oxidative attack of H2O2 on the Si–Si bond of Si(OH)2F–SiH3 (a cluster representing silicon) in water, 3 further explicit waters, etchant at 1 mol/L, multistep oxidation by r2SCAN-D4/SMD//B3LYP-D4 (remark: this method missed its lab check) => free energy of the pre-reaction complex with respect to the isolated reactants at 25 °C 9.4 kJ mol⁻¹, ΔG of the adduct intermediate with respect to the separate reactants at 25 °C 38.8 kJ mol⁻¹, G(TS2) − G(separated reactants) for Si–O bond making, Si–Si and O–O bond breaking and H transfer at 25 °C 30.6 kJ mol⁻¹, Gibbs free energy of the product complex relative to the separated reactants at 25 °C -533.4 kJ mol⁻¹
silicon nitride wet-etch step in which aqueous F⁻ with NH4⁺ breaks the Si-N bond of the model cluster Si(NH2)3-NH2, 3 further explicit waters, etchant at 1 mol/L, its parts already together, associative path by ωB97M-V/C-PCM//B3LYP-D4 (remark: this method missed its lab check) => free energy of the pre-reaction complex with respect to the isolated reactants at 25 °C 30.6 kJ mol⁻¹, ΔG of TS1 for Si-F bond formation at 25 °C with respect to the separate reactants 46.8 kJ mol⁻¹, Gibbs energy change from the separated reactants to the first intermediate (adduct) at 25 °C -4.9 kJ mol⁻¹, ΔG of the second intermediate vs. separated reactants (adduct, 25 °C) -4.0 kJ mol⁻¹, G(TS2) − G(separated reactants) for the Si–N bond-breaking step at 25 °C 10.1 kJ mol⁻¹, Gibbs free energy of the product complex relative to the separated reactants at 25 °C -48.1 kJ mol⁻¹
the aqueous cleavage of the Si-Cl bond of Si(SiH3)3-Cl (a cluster model of silicon after a halogen's etch) by F⁻, 6 further explicit waters, etchant at 1 mol/L, associative path by r2SCAN-D4/SMD//B3LYP-D4 (remark: this method missed its lab check) => free energy of the pre-reaction complex with respect to the isolated reactants at 25 °C 17.1 kJ mol⁻¹, ΔG of the adduct intermediate with respect to the separate reactants at 25 °C -17.1 kJ mol⁻¹, Gibbs free energy of the product complex relative to the separated reactants at 25 °C -29.1 kJ mol⁻¹
the aqueous oxidation of the Si-H bond of Si(SiH3)3-H (a cluster model of silicon) by H2O2, 3 further explicit waters, etchant at 1 mol/L, multistep oxidation by ωB97M-V/SMD//B3LYP-D4 (remark: this method missed its lab check) => free energy of the pre-reaction complex with respect to the isolated reactants at 25 °C 28.2 kJ mol⁻¹, Gibbs free energy of the first transition state (Si-O bond formation and 2 H transfers) relative to the separated reactants at 25 °C 115.3 kJ mol⁻¹, ΔG of the adduct intermediate with respect to the separate reactants at 25 °C 113.8 kJ mol⁻¹, TS2 free energy at 25 °C referenced to infinitely separated reactants (H-O bond making, Si-H and O-O bond breaking) 152.0 kJ mol⁻¹, Gibbs free energy of the product complex relative to the separated reactants at 25 °C -376.8 kJ mol⁻¹
Ge-Si bond breaking by HF2⁻(aq) in SiGe modeled as a Ge(SiH3)(OH)2-SiH3 cluster, 3 further explicit waters, etchant at 1 mol/L, associative path by DLPNO-CCSD(T)/CBS//B3LYP-D4 plus ωB97M-V/SMD solvation (remark: this method missed its lab check) => free energy of the pre-reaction complex with respect to the isolated reactants at 25 °C 20.0 kJ mol⁻¹, ΔG of TS1 for Ge-F bond formation at 25 °C with respect to the separate reactants 51.5 kJ mol⁻¹, Gibbs energy change from the separated reactants to the first intermediate (adduct) at 25 °C 36.4 kJ mol⁻¹, G(TS2) − G(separated reactants) for the Ge–Si bond-breaking step at 25 °C 147.1 kJ mol⁻¹, ΔG of the second intermediate vs. separated reactants (bond broken, new group bound to the center, 25 °C) 137.1 kJ mol⁻¹, G(TS3, H transfer) − G(isolated reactants) at 25 °C 137.4 kJ mol⁻¹
H3PO4-induced Hf–O bond scission in HfF3-OSi(OH)3 (a cluster representing hafnium silicate) in water, 3 further explicit waters, etchant at 1 mol/L, a path on which the metal first binds the new group by PBE0-D3(BJ)/SMD//B3LYP-D4 (remark: this method missed its lab check; includes the metal's uptake of water; the metal may hold too few waters; forms with a further bridge, which can be much lower, were left out) => free energy of the pre-reaction complex with respect to the isolated reactants at 25 °C -72.4 kJ mol⁻¹, G(first intermediate) − G(separated reactants) at 25 °C (intermediate with the bond intact and a new non-water group on the metal) -37.5 kJ mol⁻¹, Gibbs free energy of the second intermediate (bond intact, new non-water ligand on the metal) relative to the separated reactants at 25 °C -92.9 kJ mol⁻¹, G(TS3, H transfer) − G(isolated reactants) at 25 °C -76.3 kJ mol⁻¹, free energy of intermediate 3 with respect to the isolated reactants at 25 °C (bond not yet cleaved, metal bearing a new group other than water) -79.9 kJ mol⁻¹, Gibbs free energy of the product complex relative to the separated reactants at 25 °C -89.3 kJ mol⁻¹
the aqueous cleavage of the Si-N bond of Si(NHSiH3)2(NH2)-NH2 (a cluster model of silicon nitride) by water (helped by H3PO4), 3 further explicit waters, etchant at 1 mol/L, associative path by ωB97M-V/SMD//B3LYP-D4 (remark: this method missed its lab check) => free energy of the pre-reaction complex with respect to the isolated reactants at 25 °C -0.3 kJ mol⁻¹, ΔG of TS1 for Si-O bond formation at 25 °C with respect to the separate reactants 15.9 kJ mol⁻¹, Gibbs energy change from the separated reactants to the first intermediate (adduct) at 25 °C -28.2 kJ mol⁻¹, G_rel of the 2nd TS (2 H transfers, T = 25 °C, zero at isolated reactants) -9.5 kJ mol⁻¹, ΔG of the second intermediate vs. separated reactants (adduct, 25 °C) -52.5 kJ mol⁻¹, G(TS3, Si-O forming) − G(separated reactants) at 25 °C -17.9 kJ mol⁻¹
aqueous cleavage of the Si-O bond of SiF2-O in the ring SiF2O(SiH2O)4 (a cluster model of SiO2) by acid hydrolysis with H3O⁺, 3 further explicit waters, etchant at 1 mol/L, associative path by PBE0-D3(BJ)/SMD//B3LYP-D4 (remark: this method missed its lab check; probably too high, as the hydronium must stay beside the bond) => free energy of the pre-reaction complex with respect to the isolated reactants at 25 °C 36.4 kJ mol⁻¹, ΔG of TS1 for Si-O bond formation at 25 °C with respect to the separate reactants 70.1 kJ mol⁻¹, Gibbs energy change from the separated reactants to the first intermediate (adduct) at 25 °C 59.6 kJ mol⁻¹, ΔG of TS2 vs. separated reactants (H transfer, 25 °C) 72.3 kJ mol⁻¹, ΔG of the second intermediate vs. separated reactants (adduct, 25 °C) 72.5 kJ mol⁻¹, G(TS3, H transfer) − G(isolated reactants) at 25 °C 75.8 kJ mol⁻¹
aqueous cleavage of the Si-O bond of Si(OH)-O at a corner of the cage Si4O6, whose other corners bear H (a cluster model of SiO2) by water, 3 further explicit waters, in pure water, associative path by PBE0-D3(BJ)/SMD//B3LYP-D4 (remark: this method missed its lab check) => free energy of the pre-reaction complex with respect to the isolated reactants at 25 °C 9.6 kJ mol⁻¹, ΔG of TS1 for Si-O bond formation at 25 °C with respect to the separate reactants 41.8 kJ mol⁻¹, Gibbs energy change from the separated reactants to the first intermediate (adduct) at 25 °C 26.7 kJ mol⁻¹, ΔG of the second intermediate vs. separated reactants (adduct, 25 °C) 40.8 kJ mol⁻¹, Gibbs free energy change from the isolated reactants to the third transition state (coupled Si-O cleavage and H transfer) at 25 °C 58.3 kJ mol⁻¹, Gibbs free energy of the product complex relative to the separated reactants at 25 °C -64.2 kJ mol⁻¹
aqueous reaction in which the HO2⁻ anion oxidizes the silicon–germanium bond of the SiGe model cluster Si(OH)3-GeH3, 3 further explicit waters, etchant at 1 mol/L, multistep oxidation by LC-ωPBE-D3(BJ)/SMD//B3LYP-D4 (remark: this method missed its lab check) => free energy of the pre-reaction complex with respect to the isolated reactants at 25 °C -17.5 kJ mol⁻¹, ΔG of TS1 for Si-O bond formation at 25 °C with respect to the separate reactants 25.6 kJ mol⁻¹, ΔG of the adduct intermediate with respect to the separate reactants at 25 °C 8.8 kJ mol⁻¹, Gibbs free energy of TS2 (Ge–O bond formation, Si–Ge and O–O bond cleavage, H transfer) relative to the separated reactants at 25 °C 46.3 kJ mol⁻¹, Gibbs free energy of the product complex relative to the separated reactants at 25 °C -463.2 kJ mol⁻¹
oxidation of the Si–Ge bond in the SiGe cluster model Si(GeH3)(OH)2-GeH3 by Cl2 in aqueous solution, 3 further explicit waters, etchant at 1 mol/L, one-step oxidation by r2SCAN-D4/SMD//B3LYP-D4 (remark: this method missed its lab check) => free energy of the pre-reaction complex with respect to the isolated reactants at 25 °C 15.7 kJ mol⁻¹, Gibbs free energy of the transition state (Si–Cl and Ge–Cl formation, Si–Ge and Cl–Cl cleavage) relative to the separated reactants at 25 °C 41.1 kJ mol⁻¹, Gibbs free energy of the product complex relative to the separated reactants at 25 °C -355.2 kJ mol⁻¹
aqueous cleavage of the Si-O bond of Si(OH)-O at a bridgehead of the cage Si(OSiH2O)3SiH (a cluster model of SiO2) by HF with H3O⁺, 3 further explicit waters, etchant at 1 mol/L, its parts already together, associative path by PBE0-D3(BJ)/SMD//B3LYP-D4 (remark: this method missed its lab check) => free energy of the pre-reaction complex with respect to the isolated reactants at 25 °C 29.8 kJ mol⁻¹, Gibbs free energy of the first transition state (Si-F bond formation and H transfer) relative to the separated reactants at 25 °C 74.3 kJ mol⁻¹, ΔG of the adduct intermediate with respect to the separate reactants at 25 °C 56.6 kJ mol⁻¹, free energy of the second transition state (Si–O bond breaking and hydrogen transfer) with respect to the isolated reactants at 25 °C 56.0 kJ mol⁻¹, Gibbs free energy of the product complex relative to the separated reactants at 25 °C 4.3 kJ mol⁻¹
the aqueous cleavage of the Si-O bond of Si(OSiH3)(CH3)2-OSiH3 (a cluster model of a low-k organosilicate) by acid hydrolysis with H3O⁺, 3 further explicit waters, etchant at 1 mol/L, associative path by ωB97M-V/SMD//B3LYP-D4 (remark: this method missed its lab check; probably too high, as the hydronium must stay beside the bond) => free energy of the pre-reaction complex with respect to the isolated reactants at 25 °C 33.5 kJ mol⁻¹, Gibbs free energy of the first transition state (Si-O bond formation and H transfer) relative to the separated reactants at 25 °C 87.3 kJ mol⁻¹, ΔG of the adduct intermediate with respect to the separate reactants at 25 °C 79.7 kJ mol⁻¹, Gibbs free energy of the product complex relative to the separated reactants at 25 °C 55.3 kJ mol⁻¹
oxidative attack of HO2⁻ on the Ge–H bond of the germanium model cluster Ge(GeH3)3-H in water, 3 further explicit waters, etchant at 1 mol/L, one-step oxidation by ωB97M-V/C-PCM//B3LYP-D4 (remark: this method missed its lab check) => free energy of the pre-reaction complex with respect to the isolated reactants at 25 °C 28.8 kJ mol⁻¹, Gibbs free energy of the product complex relative to the separated reactants at 25 °C -325.2 kJ mol⁻¹
the aqueous cleavage of the Si-N bond of Si(OH)3-N(SiH3)2 (a cluster model of silicon nitride) by HF with HCl, 3 further explicit waters, etchant at 1 mol/L, its parts already together, associative path by ωB97M-V/SMD//B3LYP-D4 (remark: this method missed its lab check) => free energy of the pre-reaction complex with respect to the isolated reactants at 25 °C 17.0 kJ mol⁻¹, Gibbs free energy of the first transition state (Si-F bond formation and H transfer) relative to the separated reactants at 25 °C 50.0 kJ mol⁻¹, ΔG of the adduct intermediate with respect to the separate reactants at 25 °C -2.2 kJ mol⁻¹, G(TS2) − G(separated reactants) for the Si–N bond-breaking step at 25 °C -2.1 kJ mol⁻¹, Gibbs free energy of the product complex relative to the separated reactants at 25 °C -44.2 kJ mol⁻¹
the aqueous cleavage of the Si-N bond of Si(OH)3-NH2 (a cluster model of silicon nitride) by HF with HCl, 3 further explicit waters, etchant at 1 mol/L, its parts already together, associative path by ωB97M-V/C-PCM//B3LYP-D4 (remark: this method missed its lab check) => free energy of the pre-reaction complex with respect to the isolated reactants at 25 °C -36.5 kJ mol⁻¹, Gibbs free energy of the first transition state (Si-F bond formation and H transfer) relative to the separated reactants at 25 °C -21.0 kJ mol⁻¹, ΔG of the adduct intermediate with respect to the separate reactants at 25 °C -56.0 kJ mol⁻¹, G(TS2) − G(separated reactants) for the Si–N bond-breaking step at 25 °C -46.3 kJ mol⁻¹, Gibbs free energy of the product complex relative to the separated reactants at 25 °C -126.0 kJ mol⁻¹
Si–N bond scission by N(CH3)4⁺/OH⁻ in water for the Si(NH2)2(OH)-NHSiH3 cluster model of silicon nitride, 3 further explicit waters, etchant at 1 mol/L, its parts already together, associative path by r2SCAN-D4/SMD//B3LYP-D4 (remark: this method missed its lab check) => free energy of the pre-reaction complex with respect to the isolated reactants at 25 °C -9.6 kJ mol⁻¹, ΔG of TS1 for Si-O bond formation at 25 °C with respect to the separate reactants 52.6 kJ mol⁻¹, Gibbs energy change from the separated reactants to the first intermediate (adduct) at 25 °C 21.3 kJ mol⁻¹, ΔG of TS2 vs. separated reactants (H transfer, 25 °C) 44.6 kJ mol⁻¹, ΔG of the second intermediate vs. separated reactants (adduct, 25 °C) 43.6 kJ mol⁻¹, ΔG(separated reactants → Si-N cleavage TS3) at 25 °C 45.2 kJ mol⁻¹
aqueous-phase oxidation by HOCl of the Si-H bond in silicon modeled as a SiH(SiH3)2-H cluster, 3 further explicit waters, etchant at 1 mol/L, one-step oxidation by ωB97M-V/C-PCM//B3LYP-D4 (remark: this method missed its lab check) => free energy of the pre-reaction complex with respect to the isolated reactants at 25 °C 33.1 kJ mol⁻¹, Gibbs energy of the transition state relative to the separated reactants (Si-O forms, H-O forms, Si-H breaks, O-Cl breaks and 2 H transfers, 25 °C) 152.6 kJ/mol, Gibbs free energy of the product complex relative to the separated reactants at 25 °C -309.9 kJ mol⁻¹
aqueous-phase Si-H cleavage reaction between HF and the Si(GeH3)2F-H cluster representing SiGe, 3 further explicit waters, etchant at 1 mol/L, associative path by ωB97M-V/C-PCM//B3LYP-D4 (remark: this method missed its lab check) => free energy of the pre-reaction complex with respect to the isolated reactants at 25 °C 34.0 kJ mol⁻¹, Gibbs free energy of the first transition state (Si-F bond formation and H transfer) relative to the separated reactants at 25 °C 37.7 kJ mol⁻¹, ΔG of the adduct intermediate with respect to the separate reactants at 25 °C 42.5 kJ mol⁻¹, G_rel of the second TS (Si–H bond rupture with H transfer, 25 °C, zero at the isolated reactants) 71.7 kJ mol⁻¹, Gibbs free energy of the product complex relative to the separated reactants at 25 °C -63.2 kJ mol⁻¹
Si–Si bond rupture in aqueous medium with HF as the etching species (silicon represented by the cluster Si(SiH3)F2–SiH3), 3 further explicit waters, etchant at 1 mol/L, associative path by PBE0-D3(BJ)/SMD//B3LYP-D4 (remark: this method missed its lab check) => free energy of the pre-reaction complex with respect to the isolated reactants at 25 °C 29.6 kJ mol⁻¹, Gibbs free energy of the first transition state (Si-F bond formation and H transfer) relative to the separated reactants at 25 °C 27.0 kJ mol⁻¹, ΔG of the adduct intermediate with respect to the separate reactants at 25 °C 21.3 kJ mol⁻¹, Gibbs energy at 25 °C of the second activated complex (Si–Si bond scission and 2 hydrogen transfers) taking the separated reactants as zero 78.1 kJ mol⁻¹, Gibbs free energy of the product complex relative to the separated reactants at 25 °C -74.5 kJ mol⁻¹
aqueous-phase reaction of water with SiH2(OH)–OSiH3 (hydrogen silsesquioxane cluster model) that breaks the Si–O bond, 3 further explicit waters, in pure water, associative path by LC-ωPBE-D3(BJ)/SMD//B3LYP-D4 (remark: this method missed its lab check) => free energy of the pre-reaction complex with respect to the isolated reactants at 25 °C 16.4 kJ mol⁻¹, ΔG of the adduct intermediate with respect to the separate reactants at 25 °C 84.9 kJ mol⁻¹, Gibbs free energy of the product complex relative to the separated reactants at 25 °C 25.4 kJ mol⁻¹
NH3-assisted Si(OH)3-NHSiH3 + H2O reaction (aqueous Si–N cleavage, silicon nitride cluster model), 3 further explicit waters, etchant at 1 mol/L, associative path by ωB97M-V/SMD//B3LYP-D4 (remark: this method missed its lab check) => free energy of the pre-reaction complex with respect to the isolated reactants at 25 °C 26.2 kJ mol⁻¹, ΔG of TS1 for Si-O bond formation at 25 °C with respect to the separate reactants 57.2 kJ mol⁻¹, Gibbs energy change from the separated reactants to the first intermediate (adduct) at 25 °C 55.0 kJ mol⁻¹, ΔG of the second intermediate vs. separated reactants (adduct, 25 °C) 43.5 kJ mol⁻¹, G(TS3, H transfer) − G(isolated reactants) at 25 °C 59.1 kJ mol⁻¹, ΔG(separated reactants → adduct IM3) at 25 °C 30.7 kJ mol⁻¹
aqueous oxidation of the Si-Si bond of SiH(OH)-SiH2 in the ring SiH(OH)(SiH2)4 (a cluster model of amorphous silicon) by peracetic acid, 3 further explicit waters, etchant at 1 mol/L, multistep oxidation by ωB97M-V/C-PCM//B3LYP-D4 (remark: this method missed its lab check) => free energy of the pre-reaction complex with respect to the isolated reactants at 25 °C 16.6 kJ mol⁻¹, ΔG of TS1 for Si-O bond formation at 25 °C with respect to the separate reactants 78.3 kJ mol⁻¹, ΔG of the adduct intermediate with respect to the separate reactants at 25 °C 67.2 kJ mol⁻¹, ΔG(isolated reactants → TS2) at 25 °C (Si-O forms while Si-Si and O-O break in TS2) 83.0 kJ mol⁻¹, Gibbs free energy of the product complex relative to the separated reactants at 25 °C -504.3 kJ mol⁻¹
aqueous-phase attack of the HF2⁻ ion that cleaves the Si–N bond of Si(NH2)2F-NHSiH3 (a cluster representing silicon nitride), 3 further explicit waters, etchant at 1 mol/L, associative path by ωB97M-V/C-PCM//B3LYP-D4 (remark: this method missed its lab check) => free energy of the pre-reaction complex with respect to the isolated reactants at 25 °C 29.1 kJ mol⁻¹, ΔG of TS1 for Si-F bond formation at 25 °C with respect to the separate reactants 53.1 kJ mol⁻¹, Gibbs energy change from the separated reactants to the first intermediate (adduct) at 25 °C -21.1 kJ mol⁻¹, free energy of the second transition state (formation of the Si–F bond) relative to the isolated reactants at 25 °C 23.1 kJ mol⁻¹, ΔG of the second intermediate vs. separated reactants (adduct, 25 °C) -3.4 kJ mol⁻¹, G(TS3, H transfer) − G(isolated reactants) at 25 °C 16.4 kJ mol⁻¹
the aqueous oxidation of the Si-Si bond of SiH(GeH3)(SiH3)-SiH3 (a cluster model of SiGe) by HO2⁻, 3 further explicit waters, etchant at 1 mol/L, multistep oxidation by ωB97M-V/C-PCM//B3LYP-D4 (remark: this method missed its lab check) => free energy of the pre-reaction complex with respect to the isolated reactants at 25 °C 26.6 kJ mol⁻¹, free energy of the intermediate before bond cleavage with respect to the isolated reactants at 25 °C 13.4 kJ mol⁻¹, ΔG(isolated reactants → TS2) at 25 °C (Si-O forms while Si-Si and O-O break in TS2) 40.3 kJ mol⁻¹, Gibbs free energy of the product complex relative to the separated reactants at 25 °C -484.4 kJ mol⁻¹
Si-N bond breaking by F⁻(aq) in SiCN modeled as a Si(CH3)2(NH2)-NHSiH3 cluster, 3 further explicit waters, etchant at 1 mol/L, associative path by LC-ωPBE-D3(BJ)/SMD//B3LYP-D4 (remark: this method missed its lab check) => free energy of the pre-reaction complex with respect to the isolated reactants at 25 °C 24.5 kJ mol⁻¹, ΔG of TS1 for Si-F bond formation at 25 °C with respect to the separate reactants 95.5 kJ mol⁻¹, ΔG of the adduct intermediate with respect to the separate reactants at 25 °C 89.2 kJ mol⁻¹, free energy of the second transition state (Si–N bond breaking and hydrogen transfer) with respect to the isolated reactants at 25 °C 102.1 kJ mol⁻¹, Gibbs free energy of the product complex relative to the separated reactants at 25 °C 61.8 kJ mol⁻¹
the aqueous oxidation of the Si-Si bond of SiH(SiH3)F-SiH3 (a cluster model of silicon) by H2O2, 3 further explicit waters, etchant at 1 mol/L, multistep oxidation by PBE0-D3(BJ)/SMD//B3LYP-D4 (remark: this method missed its lab check) => free energy of the pre-reaction complex with respect to the isolated reactants at 25 °C 24.3 kJ mol⁻¹, ΔG of the adduct intermediate with respect to the separate reactants at 25 °C 42.0 kJ mol⁻¹, G(TS2) − G(separated reactants) for Si–O bond making, Si–Si and O–O bond breaking and H transfer at 25 °C 63.1 kJ mol⁻¹, Gibbs free energy of the product complex relative to the separated reactants at 25 °C -476.6 kJ mol⁻¹
cleavage of the Si–O bond in Si(CH3)2(OH)-OSi(OH)3, a molecular model of low-k organosilicate glass, by the HF2⁻ ion in water, 3 further explicit waters, etchant at 1 mol/L, direct path with no adduct by ωB97M-V/SMD//B3LYP-D4 (remark: this method missed its lab check) => free energy of the pre-reaction complex with respect to the isolated reactants at 25 °C 0.1 kJ mol⁻¹, G(TS) − G(separated reactants) at 25 °C for forming Si-F, breaking Si-O and transferring H 79.0 kJ mol⁻¹, Gibbs free energy of the product complex relative to the separated reactants at 25 °C 6.2 kJ mol⁻¹
Si–Si bond rupture in aqueous medium with HF as the etching species (silicon represented by the cluster Si(OH)3–SiH3), 2 further explicit waters, etchant at 1 mol/L, associative path by ωB97M-V/C-PCM//B3LYP-D4 (remark: this method missed its lab check) => free energy of the pre-reaction complex with respect to the isolated reactants at 25 °C 23.0 kJ mol⁻¹, Gibbs free energy of the first transition state (Si-F bond formation and 2 H transfers) relative to the separated reactants at 25 °C 70.4 kJ mol⁻¹, ΔG of the adduct intermediate with respect to the separate reactants at 25 °C 60.2 kJ mol⁻¹, Gibbs energy at 25 °C of the second activated complex (Si–Si bond scission and 2 hydrogen transfers) taking the separated reactants as zero 96.6 kJ mol⁻¹, Gibbs free energy of the product complex relative to the separated reactants at 25 °C -117.4 kJ mol⁻¹
the aqueous oxidation of the Ge-Ge bond of GeH(OH)2-GeH3 (a cluster model of germanium) by H2O2, 3 further explicit waters, etchant at 1 mol/L, multistep oxidation by ωB97M-V/SMD//B3LYP-D4 (remark: this method missed its lab check) => free energy of the pre-reaction complex with respect to the isolated reactants at 25 °C 20.1 kJ mol⁻¹, ΔG of the adduct intermediate with respect to the separate reactants at 25 °C 88.4 kJ mol⁻¹, ΔG(isolated reactants → TS2) at 25 °C (Ge-O forms while Ge-Ge and O-O break in TS2) 139.6 kJ mol⁻¹, Gibbs free energy of the product complex relative to the separated reactants at 25 °C -359.5 kJ mol⁻¹
ethylenediamine-assisted hydrolysis of the Si–N bond in the silicon nitride cluster model SiF3-N(SiH3)2 in aqueous solution, 3 further explicit waters, etchant at 1 mol/L, associative path by LC-ωPBE-D3(BJ)/SMD//B3LYP-D4 (remark: this method missed its lab check) => free energy of the pre-reaction complex with respect to the isolated reactants at 25 °C 27.5 kJ mol⁻¹, Gibbs energy change from the separated reactants to the first intermediate (adduct) at 25 °C -3.3 kJ mol⁻¹, ΔG of the second intermediate vs. separated reactants (adduct, 25 °C) -56.5 kJ mol⁻¹, ΔG(TS3) vs. separated reactants (Si–O formation, H transfer, 25 °C) -16.0 kJ mol⁻¹, ΔG(separated reactants → adduct IM3) at 25 °C -36.7 kJ mol⁻¹, Gibbs free energy of the fourth transition state (H transfer) relative to the separated reactants at 25 °C -19.7 kJ mol⁻¹
Ge-Sn bond breaking by HF2⁻(aq) in GeSn modeled as a GeH2(OH)-SnH3 cluster, 3 further explicit waters, etchant at 1 mol/L, direct path with no adduct by r2SCAN-D4/SMD//B3LYP-D4 (remark: this method missed its lab check) => free energy of the pre-reaction complex with respect to the isolated reactants at 25 °C 18.1 kJ mol⁻¹, Gibbs energy of the first intermediate relative to the separated reactants (with the bond broken and a new group on the center, 25 °C) 79.4 kJ/mol, ΔG_TS2 (Ge-F bond forming + H transfer, T = 25 °C, relative to the free reactants) 75.7 kJ mol⁻¹, ΔG of the second intermediate vs. separated reactants (bond broken, new group bound to the center, 25 °C) 77.2 kJ mol⁻¹, G(TS3, H transfer) − G(isolated reactants) at 25 °C 87.0 kJ mol⁻¹, Gibbs free energy of the product complex relative to the separated reactants at 25 °C 14.8 kJ mol⁻¹